First-principles data

formula	space group	functional	computed minimum direct band gap [eV]
GaB2Al3P6	P31m	PBEsol+D3(BJ)	1.307